DFT-HSE06 gives Hf<sub>2</sub>Ti<sub>2</sub>C [P-3m1] a formation energy of -0.35 eV/atom.
DFT-r2SCAN predicts that CaAsO<sub>2</sub>Cl [P2<sub>1</sub>/m] has a formation energy of -2.18 eV/atom.
DFT-r2SCAN gives SrBi<sub>2</sub>S<sub>6</sub> [P-31m] a formation energy of -0.41 eV/atom.
DFT (LDA) predicts that Mg<sub>2</sub>ZnAs<sub>2</sub> [P3m1] (remark: doubtful: it includes the strain energy of another functional's geometry) has a formation energy of -0.48 eV/atom.
DFT-HSE06 gives V2NbMoC3 [R3m] a formation energy of -0.41 eV/atom.
DFT-r2SCAN predicts that InGa<sub>2</sub>AlAs<sub>4</sub> [I-4] has a formation energy of -0.48 eV/atom.
DFT-PBEsol predicts that Nb<sub>2</sub>MoRh [Fm-3m] has a formation energy of -0.21 eV/atom.
DFT-PBEsol gives MgHfCu<sub>4</sub> [F-43m] a formation energy of -0.15 eV/atom.
r2SCAN+SOC predicts that CuTi<sub>2</sub>As<sub>3</sub> [P-4m2] has a formation energy of -0.62 eV/atom.
DFT-HSE06 gives SnPb<sub>6</sub>Si [P3m1] a formation energy of 0.32 eV/atom.
r2SCAN+SOC gives Y2ScRh3 [P4/mmm] a formation energy of -0.93 eV/atom.
DFT-PBEsol predicts that KLi6AsO6 [R-3m] has a formation energy of -1.85 eV/atom.